First-principles data

transition-state theory on RPBE gives a single Nb atom adsorbed on Al(100) (remark: the same calculation in r2SCAN+rVV10 missed its lab check on barriers; the adatom is metastable, as it's lower once it enters or rearranges the surface; functionals disagree on its spin; the prefactor is assumed, and may be tenfold off) a rate per path of the adatom exchange mechanism with a surface-layer atom at 25 °C of 2.4e+10 s⁻¹, a rate per path of the adatom exchange mechanism with a surface-layer atom at 100 °C of 9.1e+10 s⁻¹ and a rate per path of the adatom exchange mechanism with a surface-layer atom at 250 °C of 4.6e+11 s⁻¹.

transition-state theory on r2SCAN+rVV10 predicts that a single Os atom adsorbed on Au(100) (remark: this method missed its lab check on barriers; the adatom is metastable, as it's lower once it enters or rearranges the surface; the prefactor is assumed, and may be tenfold off) has a rate per path of the adatom exchange mechanism with a surface-layer atom at 25 °C of 2e+10 s⁻¹ and a rate per path of the adatom exchange mechanism with a surface-layer atom at 100 °C of 5.8e+10 s⁻¹.

transition-state theory on RPBE with PBEsol's prefactor predicts that a single Y atom adsorbed on Rh(110) (remark: the same calculation in r2SCAN+rVV10 missed its lab check on barriers; the prefactor is assumed, and may be tenfold off) has a rate per path of the adatom exchange mechanism with a surface-layer atom at 25 °C of 970 s⁻¹, a rate per path of the adatom exchange mechanism with a surface-layer atom at 100 °C of 64000 s⁻¹, a rate per path of the adatom exchange mechanism with a surface-layer atom at 250 °C of 7.6e+06 s⁻¹ and a rate per path of the adatom exchange mechanism with a surface-layer atom at 400 °C of 1.1e+08 s⁻¹.

transition-state theory on RPBE with PBEsol's prefactor predicts that a single W atom adsorbed on Zr(0001) (remark: the same calculation in r2SCAN+rVV10 missed its lab check on barriers; the program warned about an electronic state; functionals disagree on its spin; the slab's magnetism may be an artefact; the prefactor is assumed, and may be tenfold off) has a rate per path of the adatom exchange mechanism with a surface-layer atom at 25 °C of 11000 s⁻¹, a rate per path of the adatom exchange mechanism with a surface-layer atom at 100 °C of 480000 s⁻¹, a rate per path of the adatom exchange mechanism with a surface-layer atom at 250 °C of 3.7e+07 s⁻¹ and a rate per path of the adatom exchange mechanism with a surface-layer atom at 400 °C of 4.1e+08 s⁻¹.

transition-state theory on PBEsol with r2SCAN+rVV10's prefactor predicts that a lone W adatom on two epitaxial Pt monolayers strained to the in-plane lattice of the underlying Ir(111) (remark: not checked against measurements; the added element's arrangement is assumed; the prefactor is assumed, and may be tenfold off) has a rate per path of the adatom exchange mechanism with a surface-layer atom at 25 °C of 1.3e-05 s⁻¹, a rate per path of the adatom exchange mechanism with a surface-layer atom at 100 °C of 0.042 s⁻¹, a rate per path of the adatom exchange mechanism with a surface-layer atom at 250 °C of 430 s⁻¹ and a rate per path of the adatom exchange mechanism with a surface-layer atom at 400 °C of 73000 s⁻¹.

transition-state theory on PBEsol with r2SCAN+rVV10's prefactor gives a single W adatom on the Ta(110) surface alloy with 25 at.% Zr in the outermost layer (remark: not checked against measurements; the added element's arrangement is assumed; the prefactor is assumed, and may be tenfold off) a rate per path of the adatom exchange mechanism with a surface-layer atom at 25 °C of 9e-25 s⁻¹, a rate per path of the adatom exchange mechanism with a surface-layer atom at 100 °C of 2e-17 s⁻¹, a rate per path of the adatom exchange mechanism with a surface-layer atom at 250 °C of 4.6e-09 s⁻¹ and a rate per path of the adatom exchange mechanism with a surface-layer atom at 400 °C of 0.00020 s⁻¹.

transition-state theory on r2SCAN+rVV10 with PBEsol's prefactor gives a single Sb adatom on Mo(100) (remark: this method missed its lab check on barriers; probably depends on the cell's size; the slab's magnetism may be an artefact; the prefactor is assumed, and may be tenfold off) a rate per path of the adatom exchange mechanism with a surface-layer atom at 25 °C of 3.7e-18 s⁻¹, a rate per path of the adatom exchange mechanism with a surface-layer atom at 100 °C of 3.9e-12 s⁻¹, a rate per path of the adatom exchange mechanism with a surface-layer atom at 250 °C of 3e-05 s⁻¹ and a rate per path of the adatom exchange mechanism with a surface-layer atom at 400 °C of 0.19 s⁻¹.

transition-state theory on r2SCAN+rVV10 predicts that a single Ta adatom on Cu(100) under 3% of biaxial tension (remark: not checked against measurements; the adatom is metastable, as it's lower once it enters or rearranges the surface; functionals disagree on its spin; the prefactor is assumed, and may be tenfold off) has a rate per path of the adatom exchange mechanism with a surface-layer atom at 25 °C of 2.8e+08 s⁻¹, a rate per path of the adatom exchange mechanism with a surface-layer atom at 100 °C of 1.7e+09 s⁻¹, a rate per path of the adatom exchange mechanism with a surface-layer atom at 250 °C of 1.4e+10 s⁻¹ and a rate per path of the adatom exchange mechanism with a surface-layer atom at 400 °C of 4.3e+10 s⁻¹.

transition-state theory on r2SCAN+rVV10 with PBEsol's prefactor predicts that a single Ta adatom on Pd(100) (remark: this method missed its lab check on barriers; the adatom is metastable, as it's lower once it enters or rearranges the surface; the slab's magnetism may be an artefact; the prefactor is assumed, and may be tenfold off) has a rate per path of the adatom exchange mechanism with a surface-layer atom at 25 °C of 4.2e+09 s⁻¹, a rate per path of the adatom exchange mechanism with a surface-layer atom at 100 °C of 1.6e+10 s⁻¹ and a rate per path of the adatom exchange mechanism with a surface-layer atom at 250 °C of 7.2e+10 s⁻¹.

transition-state theory on RPBE with PBEsol's prefactor gives a single Si atom adsorbed on Ti(0001) (remark: the same calculation in r2SCAN+rVV10 missed its lab check on barriers; the prefactor is assumed, and may be tenfold off) a rate per path of the adatom exchange mechanism with a surface-layer atom at 25 °C of 0.0013 s⁻¹, a rate per path of the adatom exchange mechanism with a surface-layer atom at 100 °C of 1.8 s⁻¹, a rate per path of the adatom exchange mechanism with a surface-layer atom at 250 °C of 7100 s⁻¹ and a rate per path of the adatom exchange mechanism with a surface-layer atom at 400 °C of 700000 s⁻¹.

transition-state theory on r2SCAN+rVV10 gives a lone W adatom on an Ir-doped W(110) surface (1/4 of top-layer sites substituted) (remark: not checked against measurements; the added element's arrangement is assumed; the prefactor is assumed, and may be tenfold off) a rate per path of the adatom exchange mechanism with a surface-layer atom at 25 °C of 6.7e-22 s⁻¹, a rate per path of the adatom exchange mechanism with a surface-layer atom at 100 °C of 3.8e-15 s⁻¹, a rate per path of the adatom exchange mechanism with a surface-layer atom at 250 °C of 1.9e-07 s⁻¹ and a rate per path of the adatom exchange mechanism with a surface-layer atom at 400 °C of 0.0035 s⁻¹.